First-principles data

TiSiC2 [P3m1] was studied in DFT-PBEsol, where its V/N equals 11.6 Å³ per atom. Within DFT-PBEsol, Ca2SnZrO6 [Fm-3m] (at 20 GPa) is found to have a V/N of 12.1 Å³ per atom.